{"compound": "surface step TiCl_ads → Ti_ads + Cl_ads on Al3Ti(110) (Al-terminated) with 5.7 Al(CH3) per nm² preadsorbed", "system": "in-plane cell area 1.4 nm²", "method": "harmonic transition-state theory on RPBE//rev-vdW-DF2", "remark": "the layer has a lower arrangement that the search missed; the search may have missed a lower arrangement of the layer; no saddle, and the path may rise further", "log10(kf/s⁻¹) at 200 °C": 3.4, "log10(kf/s⁻¹) at 300 °C": 5.0, "log10(kf/s⁻¹) at 400 °C": 6.1}
{"compound": "the reaction NiCp(NO)* → Ni(NO)* + (Cp)* on Ni(111)", "method": "RPBE//rev-vdW-DF2", "remark": "this method puts whole depositions too far uphill; a ligand is bound by another atom than usual", "reaction energy at infinite separation of the adsorbed species [eV]": 0.45}
{"compound": "4H-SiC (P63mc) doped with 7.6×10²⁰ cm⁻³ O (1.56% of the Si sublattice)", "system": "neutral charge state, periodic dopant images, hexagonal site coordinated by 4 C, cell held at the pristine r2SCAN lattice, point symmetry m (Cs), SOC neglected", "method": "r²SCAN", "remark": "not checked against measurements; another form is close in energy, and other methods may prefer it; one dopant per cell can't show mixed charge states", "free carriers per dopant in the host bands": 0.00}
{"compound": "protonolysis reaction SiH2I2(g) + (CH3)3CNH2(g) → SiH2INHC(CH3)3(g) + HI(g)", "method": "ωB97X-D3(BJ)", "r_Si–N (new bond in product 1) [Å]": 1.70, "Mayer bond order (MBO) of the newly formed Si–N bond in the first product": 1.23, "q_Si (Hirshfeld, product 1) [e]": 0.32, "length of the newly formed H–I bond in the second product [Å]": 1.61, "Mayer bond order of the new H-I bond in the second product": 0.99}
{"compound": "β-gallium(III) oxide", "system": "lithium on the gallium site adjacent to nitrogen on the oxygen site (Li(Ga)–N(O)), charge +2, spin 1/2, on the Ga site with 4 O at a mean 1.84 Å and the O site with 3 Ga at a mean 1.87 Å, about C1 symmetry, nucleus: Ga with 6 O at 1.91 to 2.17 Å, 3.03 Å from the atom with the most spin", "method": "HSE06", "remark": "the isotropic part lacks core polarization", "principal value of A(⁶⁹Ga) closest to zero [MHz]": 30.5, "gallium-69 hyperfine parameter along the principal axis of second-strongest coupling [MHz]": 31.0, "⁶⁹Ga A-tensor eigenvalue of largest magnitude [MHz]": 43.3}
{"compound": "C", "space_group": "Fd-3m", "system": "Be on C's site, charge +1, 3 unpaired electrons, no free-carrier scattering, 1e20 defects/cm³", "method": "r²SCAN + T-matrix and Boltzmann transport", "remark": "this method missed its lab check on dopants that give free carriers; leaves out scattering by the defect's spin or reorientation", "κL (300 K, defect mass perturbation only) [W/m·K]": 2170, "LTC at 300 K with the defect modelled solely by changes in interatomic force constants [W/m·K]": 845}
{"compound": "monoclinic hafnia", "space_group": "P2_1/c", "system": "indium on the hafnium site adjacent to nitrogen on the oxygen site (In(Hf)–N(O)), charge -1, spin 1/2, on the O site with 3 Hf at a mean 2.08 Å, about C1 symmetry, nucleus: O with 3 Hf at 2.04 to 2.14 Å, 2.81 Å from the atom with the most spin", "method": "HSE06", "remark": "this charge is never the stable one", "p-orbital spin population in the atom's PAW sphere [electrons]": 0.024}
{"compound": "interstitial Rh in amorphous Ta2O5", "system": "in charge state -1, EF = (E_VBM + E_CBM)/2, averaged over the most favourable site per cell", "method": "r²SCAN", "remark": "not checked against measurements; a learned potential made the glass", "E_sol vs. bulk Rh [eV]": 3.12, "solution energy relative to an isolated Rh atom [eV]": -2.29}
{"compound": "reaction in water in which H2O2, acting with the F⁻ anion, oxidizes the Si–Ge bond of SiH2(OH)-GeH3 (a molecular model of SiGe)", "system": "3 more H2O in the explicit shell, preassociated etchant at 1 mol/L, alternative to the lowest route, oxidation via several elementary steps", "method": "r²SCAN-D4/SMD//B3LYP-D4", "remark": "this method missed its lab check; ωB97M-V's barriers for Ge and SiGe are far above those from measured etch rates", "Gibbs free energy of activation ΔG‡ at 25 °C for the greatest climb from the reactants or any previously reached minimum [kJ/mol]": 34.8}
{"compound": "partially F-substituted Si(100)-(2×1):Br (one Br per dimer atom, 3.4 Br nm⁻² exchanged for F)", "system": "reaction Br(surface) + HF(g) → F(surface) + HBr(g), surface area of 1.18 nm² per cell", "method": "HSE06//r²SCAN+rVV10", "remark": "r2SCAN+rVV10 missed its lab check on metals", "integral reaction energy at this coverage, averaged from zero coverage [eV]": -0.21, "mean energy of reaction for raising the coverage from 1.7 per nm² to this value [eV]": -0.19}
{"compound": "interstitial C at the coincidence interface of Si-terminated CoSi2(111) with bcc Ta(110)", "system": "one solute atom per 1.22 nm², matched at 5:8 surface cells, rotated by 24.7°, Ta strained by 0.5% and -1.5%", "method": "RPBE", "remark": "not checked against measurements; an idealized interface, with no sites tried inside the Ta; it's nearly two separate defects in one place", "segregation energy from its most stable form, which pushes one Co off its site into an interstice, in bulk CoSi2 (negative if bound) (most stable site) [eV]": -2.96}
{"compound": "amorphous Ga-Zn-O with Ga:Zn = 1:5", "system": "O atom (of a hydroxyl; neighbours Zn at 2.01 Å (which has 4 O), Zn at 2.06 Å (4 O), Zn at 2.10 Å (4 O); H at 0.968 Å; 0.97 Å from the defect) at interstitial H (charge +1; as a hydroxyl; nearest metals Zn at 2.6 Å, Zn at 2.6 Å, Zn at 2.7 Å, Zn at 3.1 Å and Ga at 3.4 Å)", "method": "r²SCAN ΔSCF", "remark": "a learned potential made the glass; includes a lasting rearrangement of the glass; without the cell's charged background, about 0.2 eV higher per unit of positive charge", "ΔBE(O 1s) relative to the O mean in the defect-free film [eV]": 1.60}
{"compound": "monoclinic zirconium dioxide", "space_group": "P2_1/c", "system": "carbon on the oxygen site adjacent to yttrium on the zirconium site (C(O)–Y(Zr)), defect charge 0, S = 1/2, O position (3 × Zr, d_avg = 2.09 Å), ~C1 point symmetry", "method": "HSE06", "total net spin on carbon atoms [electrons]": 0.70, "total net spin on oxygen atoms [electrons]": 0.21, "total net spin on yttrium atoms [electrons]": 0.00, "total net spin on zirconium atoms [electrons]": 0.08}
{"compound": "zinc-blende CdTe", "space_group": "F-43m", "system": "C on Cd's site", "method": "HSE06", "remark": "a charge may not be stable", "emission FWHM at 300 K for electron capture in charge state +1 [eV]": 0.29}
{"compound": "alpha-quartz silica", "space_group": "P3_221", "system": "aluminum on the silicon site adjacent to sulfur on the oxygen site (Al(Si)–S(O)), charge +3, atom: S with 2 O at 1.60 to 1.78 Å, part of the defect", "method": "r²SCAN", "S Bader charge q (ground state) [e]": 1.15}
{"compound": "bare Ag(111) surface", "system": "ordered monolayer of the carboxylic acid C8H8O2 (R-COOH → RCOO* + ½ H2, R = benzyl), molecular coverage 4.63 nm⁻², 2 per periodic cell", "method": "rev-vdW-DF2", "remark": "not checked against measurements", "energy change per molecule on reaction of the gas with the uncoated surface (negative if energy is released) [eV]": -0.65, "area-normalized reaction energy with respect to the uncoated substrate and the vapor (negative values favorable) [eV/nm²]": -3.0, "WF of the uncoated surface [eV]": 4.78}
{"compound": "SiHCl3 adsorbed on Ru/Si-terminated CsCl-type RuSi(110) precovered with 6.2 CO per nm²", "system": "0.97 nm² cell", "method": "optB88-vdW//rev-vdW-DF2", "remark": "the same calculation in rev-vdW-DF2 missed its lab check on clean surfaces", "ΔE_ads (negative for stable adsorption) [eV]": -0.64}
{"compound": "TaB2", "space_group": "P6/mmm", "system": "La on Ta's site", "method": "RPBE on r²SCAN geometries", "remark": "not checked against measurements", "La impurity formation energy, referenced to bulk La and bulk Ta [eV]": 3.20}
{"compound": "first transition state in the aqueous cleavage of the Ge-Ge bond of Ge(GeH3)(OH)2-GeH3 (a cluster model of germanium) by HF2⁻", "system": "1 further explicit water, etchant at 1 mol/L, associative path; at this point: Ge-F forms", "method": "ωB97M-V/SMD//B3LYP-D4", "WBI of the Ge–Ge bond to the leaving group": 0.93, "intrinsic atomic orbital (IAO) charge on the Ge center [e]": 0.93, "IAO charge on the leaving Ge [e]": 0.27, "Ge-F Wiberg bond order (forming bond)": 0.07}
{"compound": "Al(CH3)3Cl_ads → Al(CH3)3_ads + Cl_ads on aluminum-terminated NiAl(100)", "method": "rev-vdW-DF2", "remark": "this method missed its lab check; a bond is so stretched that an adsorbate may be little more than its pieces", "forward activation barrier from the adsorbed reactant [eV]": 0.00}
{"compound": "bare Ir(111) surface", "system": "ordered monolayer of the alcohol C10H5F17O (R-OH → RO* + ½ H2, R = 1H,1H,2H,2H-perfluorodecyl), molecular coverage 3.14 nm⁻², 2 per periodic cell", "method": "rev-vdW-DF2", "remark": "not checked against measurements; a thicker slab probably binds a little more strongly", "energy change per molecule on reaction of the gas with the uncoated surface (negative if energy is released) [eV]": -0.62, "area-normalized reaction energy with respect to the uncoated substrate and the vapor (negative values favorable) [eV/nm²]": -2.0}
{"compound": "zirconium (Zr)", "space_group": "P6_3/mmc", "system": "substitutional iridium (Ir(Zr))", "method": "PBEsol on r²SCAN geometries", "remark": "not checked against measurements", "E_sol(Ir) vs. bulk Ir [eV]": -0.59}
{"compound": "anatase titanium dioxide", "space_group": "I4_1/amd", "system": "magnesium on the titanium site adjacent to nitrogen on the oxygen site (Mg(Ti)–N(O)), charge 0, spin 1/2, about Cs symmetry, nucleus: O with 3 Ti at 1.91 to 1.99 Å, 2.69 Å from the atom with the most spin, mean of 2 alike", "method": "HSE06", "¹⁷O isotropic hyperfine coupling constant [MHz]": -4.85, "A_dip(¹⁷O) (A∥ = A_iso + 2A_dip) [MHz]": -2.80, "eQV_zz/h at the ¹⁷O nucleus [MHz]": -1.06, "nuclear quadrupole coupling asymmetry η": 0.82, "integrated spin magnetization in the atom's Voronoi volume [electrons]": 0.016, "net s-electron spin within the atom's projector augmented-wave sphere [electrons]": 0.001}
{"compound": "initially clean Nb(110) after adsorption of 3.3 H atoms per nm²", "system": "removal of one surface atom as Nb(g), surface area of 0.92 nm² per cell", "method": "rev-vdW-DF2//r²SCAN+rVV10", "remark": "not checked against measurements; an upper bound", "energy of removal at the most favourable site found, using surface ligands where any are needed [eV]": 8.67}